Simulation summary

formula; space group; system; method; remark; computed band gap [eV]; experimental value
dinickel silicide; P6̄2m, hexagonal; -; hybrid DFT (HSE06); -; 0.00; Ni2Si (Pnma): band gap 0 eV (metallic, no gap)
phosphonium bromide; P4/nmm, tetragonal; -; DD-r2SCANH; -; 6.55; -
Pb₃SnSe₄; P4/mmm, tetragonal; -; DFT (LDA); -; 0.00; -
In₂BiSbS₆; Pmn2₁, orthorhombic; +1.5% biaxial strain parallel to (100); DFT (r2SCAN); -; 1.84; -
BeZnSe2; R3m; -; LC-ωPBE; -; 8.01; -
Ga₃P₂Bi; P3m1, trigonal; cell parameters taken from Ga₃P₂Sb; DFT (r2SCAN); -; 0.00; -
LuGaB2O6; R-3; -; hybrid DFT (HSE06); -; 6.85; -
Cu₃Sn; P6₃/mmc, hexagonal; -2% biaxial strain parallel to (0001); hybrid DFT (HSE06); -; 0.00; unstrained Cu3Sn (phase not stated): band gap 0 eV (a metal, no gap)
YGaO2Se; P4mm; -; TM; doubtful: the cell isn't fully relaxed; 1.23; -
Hf2IrNi3; R-3m; -; optB88-vdW; -; 0.00; -
CsCl-type RhIn; -; -; HISS; -; 0.00; -
Te; Pm-3m; at 1.5 GPa; hybrid DFT (HSE06); -; 0.00; Te (P3121) at ambient pressure: band gap 0.34 eV (crystalline Te)
cesium lead trichloride; R3̄c, rhombohedral; -; DFT (r2SCAN); -; 2.66; -
Al₂ZnGeO₆; R3, rhombohedral; -; hybrid DFT (HSE06); -; 5.61; -
Zn₆S₅Te; P3m1, trigonal; -; DFT (PBEsol); -; 0.17; -
CSi₃; R3m, rhombohedral; -; SCAN; -; 0.00; -
ordered Cu₂ZrSe₁.₅S₁.₅; Cm, monoclinic; -4.5% biaxial strain parallel to (001); DFT (LDA); doubtful: the gap is so narrow that the bands may be crossed or inverted; 0.09; -
Pt3Se2S6; P1; -; LAK; -; 0.00; -
LaAu₂ZnSi₂; P3̄m1, trigonal; -; DFT (r2SCAN); -; 0.00; -
W₂MoSi; P4₂/mmc, tetragonal; -; DFT (r2SCAN); -; 0.00; -
rock-salt magnesium selenide; -; -; hybrid DFT (HSE06); -; 2.66; MgSe (zinc blende, F-43m): band gap 4.05 eV (300 K)
CuIrGa2; Fm-3m; -; DFT (LDA); -; 0.00; -
MgCdZn2TeSe3; Cm; +2.25% shear strain between [010] and [001]; PBEsol+D3(BJ); -; 1.07; -
ordered Al₀.₇₅Ga₀.₂₅P₀.₅Sb₀.₅; Pm, monoclinic; -; DFT (PBEsol); -; 0.78; -
rhombohedral antimony tritelluride; R3̄m, rhombohedral; -; r2SCAN+D3(BJ); -; 0.30; band gap 0.3 eV (300 K)
BiSbIn₂O₆; Pmn2₁, orthorhombic; uniaxial strain ∥ [001]: -1%; hybrid DFT (HSE06); -; 3.20; -
ordered InAs₀.₈Sb₀.₂; I4̄, tetragonal; shear strain of +1.2% between the [001] and [110] directions; hybrid DFT (HSE06); -; 0.28; -
HfZrTiS₆; Cm, monoclinic; ε = +2.4% along [010], all other strain components zero; DD-RSH-CAM; -; 1.49; -
K₂H₂S; I4/mmm, tetragonal; -; DFT (r2SCAN); -; 3.93; -
Sc₂GaAl₃N₆; P3m1, trigonal; -; r2SCAN+rVV10; -; 1.45; -
Li3Ga; Fm-3m; at 3 GPa; hybrid DFT (HSE06); -; 0.00; -
ordered NiGeS₀.₅Te₁.₅; R3m, rhombohedral; -; hybrid DFT (HSE06); -; 0.00; -